DFT results

[r2SCAN+rVV10] C18H12CuS12 in #2: magnetic moment = 0.00 Bohr magnetons per atom
[DFT (r2SCAN)] Mn-Ta-Ga compound Mn2TaGa in #123: magnetic moment = 0.00 Bohr magnetons per atom